We ran LAK on r2SCAN geometries on an O atom (bonded to 2 Ga and 2 Zn; to 1 In, 2 Ga and 1 Zn without the defect; 3.67 Å from the defect) at interstitial H (charge +1; as a hydroxyl; nearest metals In at 2.6 Å, Zn at 2.6 Å, In at 2.6 Å, Ga at 2.7 Å and Zn at 2.9 Å) in amorphous InGaZnO4 (cooled at 3 K/ps) (remark: such values missed their lab check; a learned potential made the glass; includes a lasting rearrangement of the glass) and found that its oxygen-17 quadrupolar coupling C_Q is 3.49 MHz.